tetragonal spinel copper(II) chromite / PBEsol with ACBN0's U's / mean U of the most electronegative anion's p shell by ACBN0 6.7 eV
Al2GeS (Pna2_1, #33) / HSE06 / calculated band gap 2.2 eV
Bi2SeS2 (R-3m) / AMSET without the carriers' screening of phonons (r2SCAN's bands fitted to HSE06's, with spin-orbit coupling) / mobility of electrons at 600 K by AMSET 53 cm²/(V s) / peak power factor with electrons at 600 K by AMSET 4.5 μW/(cm K²) / Seebeck coefficient with 10¹⁹ electrons per cm³ at 600 K by AMSET -225 μV/K / peak figure of merit with electrons at 600 K for an assumed lattice 0.23 / mobility of electrons at 600 K by AMSET along the second-best axis 76 cm²/(V s) / rate at which polar phonons scatter electrons in the pure crystal at 600 K 131.4 per ps
KYGeS4 (P21), temperature: 300, mass of: K, mass: 1.0 / Boltzmann equation in r2SCAN, with K's mass set to 1 / mean lattice thermal conductivity at 300 K by the Boltzmann equation in r2SCAN, with one element's mass changed 2.22 W/(m K) / lattice thermal conductivity in its best direction at 300 K by the Boltzmann equation in r2SCAN, with one element's mass changed 3.26 W/(m K) / lattice thermal conductivity in its worst direction at 300 K by the Boltzmann equation in r2SCAN, with one element's mass changed 0.92 W/(m K) / ratio of the best direction's lattice thermal conductivity to the worst's at 300 K by the Boltzmann equation in r2SCAN, with one element's mass changed 3.52 / mean lattice thermal conductivity with one isotope of each element at 300 K by the Boltzmann equation in r2SCAN, with one element's mass changed 2.23 W/(m K) / mean width of the phonons, as a share of their frequency, at 300 K by the Boltzmann equation in r2SCAN, with one element's mass changed 2.95 %
InAsSe (Cmc21), donors: 5, acceptors: 5, bias: 0.3 / HSE06 with spin-orbit coupling / calculated excess of its least direct gap over that gap 0.12 eV / density-of-states mass of the n side's electrons 0.81 mₑ
AgAlTe2 (I-42d) / HSE06 with spin-orbit coupling where it matters, at 300 K / density-of-states mass of the holes in HSE06 0.49 mₑ
SrTe2 (I4/mcm) / AMSET without the carriers' screening of phonons (r2SCAN's bands fitted to HSE06's, with spin-orbit coupling) / Seebeck coefficient with 10¹⁹ holes per cm³ at 600 K by AMSET 296 μV/K / mobility of holes at 600 K by AMSET along the second-best axis 43 cm²/(V s) / rate at which polar phonons scatter holes in the pure crystal at 600 K 142.7 per ps / share of polar phonons in the pure crystal's scattering of holes at 600 K 97 % / ratio of the best axis's peak power factor with holes at 600 K by AMSET to the worst axis's at that doping 8.0 / peak power factor with holes at 600 K by AMSET along the best axis 9.0 μW/(cm K²)
La4Mg (I4/m), spin-orbit: if heavy / isotropic Eliashberg theory in r2SCAN / superconducting temperature by isotropic Eliashberg theory 8.2 K
Os3Sn7(110) slab (Im-3m, #229) / r²SCAN / surface energy 1.2 J/m²
Sc2Ni3Be(10-17) slab (R-3m, #166), spin-paired calculation / r²SCAN / surface energy 1.9 J/m²
Sc2GeAs (Cmcm, #63) / r2SCAN with spin-orbit coupling / band gap by r2SCAN with spin-orbit coupling 0.00 eV
La3MnFeS7 (P63) / r²SCAN / net magnetic moment 0.0 μB per atom
SrAs2O6 (P6_3/mcm, #193) / r2SCAN+rVV10 / lattice thermal conductivity along a at 300 K by the Boltzmann equation in r2SCAN 19.21 W/(m K) / lattice thermal conductivity along b at 300 K by the Boltzmann equation in r2SCAN 19.21 W/(m K) / lattice thermal conductivity along c at 300 K by the Boltzmann equation in r2SCAN 8.64 W/(m K) / free path beyond which half of the heat is carried at 300 K by the Boltzmann equation in r2SCAN 39.5 nm / mean lattice thermal conductivity with one isotope of each element at 300 K by the Boltzmann equation in r2SCAN 15.75 W/(m K) / share of the heat-carrying phonons' scattering that is by four-phonon collisions at 300 K by the Boltzmann equation in r2SCAN 2.9 %
Mg2ZnTe3 (Cc) / r²SCAN / lattice thermal conductivity in its best direction at 300 K by the Boltzmann equation in r2SCAN 11.39 W/(m K) / mean lattice thermal conductivity with one isotope of each element at 300 K by the Boltzmann equation in r2SCAN 11.01 W/(m K) / share of the heat-carrying phonons' scattering that is by four-phonon collisions at 300 K by the Boltzmann equation in r2SCAN 16.8 % / free path beyond which half of the heat is carried at 300 K by the Boltzmann equation in r2SCAN 261.1 nm / lattice thermal conductivity along a at 300 K by the Boltzmann equation in r2SCAN 11.09 W/(m K) / lattice thermal conductivity along b at 300 K by the Boltzmann equation in r2SCAN 10.15 W/(m K)
niobium subcarbide (P-3m1, #164) / r²SCAN / phonon-limited resistivity at 300 K along the best direction in r2SCAN, with any correction for spin-orbit coupling 20.80 μΩ cm
MgGaF5 (C2/c) / an optimally tuned hybrid (PBE-based) / tuned share of exact exchange at short range 45.4 % / spread of the Wannier function that it's tuned on 0.58 Å²
CaIn7 (Fm-3m) / r²SCAN / shear modulus 12 GPa / Young's modulus 33 GPa
Zr4FePt (I422, #97) / r²SCAN / volume 20 Å³ per atom
Hf4Os5Al (P4/mmm) / r²SCAN / formation energy -0.7 eV per atom
scheelite-type yttrium orthovanadate(112) slab (I4_1/a, #88) / r2SCAN+rVV10 / surface energy 1.2 J/m²
AgMg2GaTe4 (I-42m, #121) / Boltzmann equation in r2SCAN+rVV10 / share of the lattice thermal conductivity that is tunnelling between modes at 300 K by the Boltzmann equation in r2SCAN 2.88 % / ratio of the lattice thermal conductivity in r2SCAN with dispersion forces at 300 K in the best direction to that in the worst 1.04 / lattice thermal conductivity in r2SCAN with dispersion forces at 300 K in the worst direction 2.49 W/(m K) / mean width of the phonons, as a share of their frequency, in r2SCAN with dispersion forces at 300 K 1.5 % / mean lattice thermal conductivity at 300 K by the Boltzmann equation in r2SCAN 2.55 W/(m K)
CsGaSe3 (P2_1/c, #14) / Boltzmann equation in r2SCAN+rVV10 / share of the lattice thermal conductivity that is tunnelling between modes at 300 K by the Boltzmann equation in r2SCAN 24.59 % / ratio of the best direction's lattice thermal conductivity to the worst's at 300 K by the Boltzmann equation in r2SCAN 1.52 / lattice thermal conductivity in its worst direction at 300 K by the Boltzmann equation in r2SCAN 0.31 W/(m K) / mean width of the phonons, as a share of their frequency, at 300 K by the Boltzmann equation in r2SCAN 4.10 % / mean lattice thermal conductivity at 300 K by the Boltzmann equation in r2SCAN 0.38 W/(m K)
Zn3BeSe4 (I-42m, #121), temperature: 300, grain: 20 / r²SCAN / lattice thermal conductivity along c at 300 K by the Boltzmann equation in r2SCAN 14.60 W/(m K)
Ag2CdSiSeS3 (Cm) / HSE06 / calculated band gap 1.9 eV